Task: estimate the r²SCAN result for Pt8Sr3Y in R3m.
Answer: unscreened plasma frequency 4.02 eV, RMS Fermi velocity 3.70 ×10⁵ m/s, ρ·λ 12.6 ×10⁻¹⁶ Ω m², minimum unscreened plasma frequency 3.99 eV, largest principal value of ω_p 4.09 eV and ρλ product along the best axis 12.6 ×10⁻¹⁶ Ω m²

Task: estimate the r2SCAN+rVV10 result for MoSTe in R3m.
Answer: formation energy from the elements -0.6 eV atom⁻¹

Q: What does r²SCAN give for MgNiRh2 in I-4m2?
A: The reflectivity for light of wavelength 450 nm is 68 %, the reflectivity for light of wavelength 550 nm is 70 %, the reflectivity for light of wavelength 633 nm is 65 % and the reflectivity for light of wavelength 650 nm is 65 %.

Task: estimate the r²SCAN result for Cu4Ge2La3Sn2 in Immm.
Answer: unscreened plasma frequency 2.66 eV, RMS Fermi velocity 4.80 ×10⁵ m/s, ρ·λ 35.4 ×10⁻¹⁶ Ω m², minimum unscreened plasma frequency 2.17 eV, largest principal value of ω_p 3.42 eV and ρλ product along the best axis 22.7 ×10⁻¹⁶ Ω m²